First-principles data

Calculations on Li₂H₈AsPC₂O₆ (P2₁) with DFT-PBEsol (remark: doubtful: it includes the strain energy of another functional's geometry) yield an energy of mixing from LiH4PCO3 and LiH4AsCO3 in the P21/c structure of 0.706 meV/atom.